Calculated properties

We ran PBEsol ΔSCF on r2SCAN geometries on Ca on Hf's site next to S on O's site in monoclinic HfO2 [P21/c] (charge +2, on the O site with 3 Hf at 2.04 to 2.14 Å, atom: S with 2 O at 1.65 to 1.67 Å, 4 Hf at 2.46 to 3.24 Å and 1 Ca at 2.82 Å, part of the defect) (remark: such values missed their lab check, which had only other elements) and found that its core-level S 2p binding-energy shift (relative to S on O's site at charge 0) is 4.72 eV.
We ran r2SCAN ΔSCF on the S_C-Mg_Si associate in 4H-silicon carbide (4H polytype, charge 0, on the Si site with 4 C at 1.88 to 1.89 Å and the C site with 4 Si at 1.89 Å, atom: S with 3 Si at 2.15 to 2.16 Å and 1 Mg at 2.34 Å, part of the defect) (remark: such values missed their lab check, which had only other elements) and found that its core-level S 2p binding-energy shift (relative to S on C's site at charge +2) is -1.32 eV, its initial-state part of the S 2p shift (relative to S on C's site at charge +2) is -1.42 eV and its final-state (screening) part of the S 2p shift (relative to S on C's site at charge +2) is 0.10 eV.
When the H_i-Ti_Mo associate in molybdenite (molybdenum disulfide) [No. 194] (2H polytype, at the measured lattice, charge -1, atom: S with 1 Ti at 2.39 Å and 2 Mo at 2.41 Å, 2.4 Å from the defect) is calculated with PBEsol ΔSCF on r2SCAN geometries (remark: such values missed their lab check, which had only other elements), the core-level S 2p binding-energy shift (relative to the perfect crystal) is -0.90 eV.
When the S_O-Be_Ga associate in monoclinic gallium oxide (charge -1, on the Ga site with 4 O at 1.84 to 1.87 Å and the O site with 3 Ga at 1.84 to 1.94 Å, atom: S with 1 Be at 2.13 Å and 2 Ga at 2.25 to 2.26 Å, part of the defect) is calculated with PBEsol ΔSCF on r2SCAN geometries (remark: such values missed their lab check, which had only other elements), the core-level S 2p binding-energy shift (relative to S on O's site at charge 0) is -0.97 eV.
When the S_C-Al_C associate in carbon (C) [No. 227] (charge -1, atom: S with 3 C at 1.72 to 1.75 Å and 1 Al at 1.99 Å, part of the defect) is calculated with PBEsol ΔSCF on r2SCAN geometries (remark: such values missed their lab check, which had only other elements; one k-point can split like atoms by about 0.3 eV), the core-level S 2p binding-energy shift (relative to S on C's site at charge +2) is -7.18 eV.
When the Va_Zn-Ag_Zn associate in zinc blende ZnS (charge -1, atom: S with 1 S at 2.15 Å and 2 Zn at 2.38 Å, 1.8 Å from the defect) is calculated with r2SCAN ΔSCF (remark: such values missed their lab check, which had only other elements), the core-level S 2p binding-energy shift (relative to the perfect crystal) is 0.33 eV, the initial-state part of the S 2p shift (relative to the perfect crystal) is 0.43 eV and the final-state (screening) part of the S 2p shift (relative to the perfect crystal) is -0.10 eV.
We ran r2SCAN ΔSCF on the S_N-Li_Ga associate in wurtzite gallium nitride [No. 186] (charge -1, atom: S with 1 Li at 2.22 Å and 3 Ga at 2.22 to 2.23 Å, part of the defect) (remark: such values missed their lab check, which had only other elements) and found that its core-level S 2p binding-energy shift (relative to S on N's site at charge +1) is -1.36 eV, its initial-state part of the S 2p shift (relative to S on N's site at charge +1) is -1.43 eV and its final-state (screening) part of the S 2p shift (relative to S on N's site at charge +1) is 0.07 eV.